Calculated properties

We ran HSE on interstitial H near the interface of Al2O3 on In0.5Ga0.5As(110) (0.2 Å into the amorphous Al2O3 from interface 2, the lower (110) face of In0.5Ga0.5As against Al2O3, bonded to 1 As at charge +1, bonded to 1 Al + 1 Ga at charge -1) (remark: one site in one model; one charge is only metastable; the H stays a proton, with its electrons on the stack's own atoms; this method missed its lab check) and found that its +1/0 CTL relative to the In0.5Ga0.5As VBM is 1.14 eV, its trap level (+1/0) below E_C of In0.5Ga0.5As is -0.62 eV, its trap energy E_T − E_V for the +1/0 transition, with respect to the a-Al2O3 valence band is 4.43 eV and its (+1/0) charge transition level below the CBM of amorphous Al2O3 is 1.01 eV. We ran r²SCAN+rVV10 on polar orthorhombic (Pca21) HfO2 with Ba on 6.25% of the cation sites and compensating vacancies on 3.12% of the O sites ((111) film at 0% biaxial strain, one quasi-random Hf30Ba2O62 cell, uniform polarization reversal with oxygen crossing the cation planes, through Pbcm) and found that its average anion displacement relative to the cations is 0.646 Å and its Z* of an anion averaged over its travel is -2.06 e.